AlNi₆Zr (space group #123), under 4 GPa pressure | AM05 | electronic DOS in a window of about ±0.2 eV centered on the Fermi energy 0.729 states/eV per atom
AgSi (space group P21/m) | GGA-PBEsol | electronic DOS in a window of about ±0.2 eV centered on the Fermi energy 0.276 states/eV per atom | avg. Fermi velocity vF 8.558 10⁵ m/s | direction-averaged ωp 6.059 eV | (ρλ)_avg over directions 12.98 10⁻¹⁶ Ω m²
Bi₄Sn₂CdMg (space group #82) | r2SCAN+rVV10 | electronic DOS in a window of about ±0.2 eV centered on the Fermi energy 0.030 states/eV per atom
Cu₂LiGe (space group #225), in the LiAg₂Ge lattice | DFT-LDA | electronic DOS in a window of about ±0.2 eV centered on the Fermi energy 0.269 states/eV per atom | avg. Fermi velocity vF 9.324 10⁵ m/s | C11 32.76 GPa | C12 19.33 GPa | C44 -56.50 GPa